{"formula": "CuIn3", "sg": "P21/m", "case": "(010) surface, 11.8 Å film", "xc": "DFT (r2SCAN)", "electronic DOS in a window of about ±0.2 eV centered on the Fermi energy [states/eV per atom]": 0.409}
{"formula": "Tl2PdFBr3", "sg": "Amm2", "case": "S substituting for Br (site 1 of 2), 1 in 12", "xc": "optPBE-vdW", "remark": "doubtful: the moment doesn't fit the electron count, so bands are partly filled on this k-mesh", "total spin magnetic moment of the cell [μ_B]": 0.630, "maximum spin magnetic moment on a single atom [μ_B]": 0.214}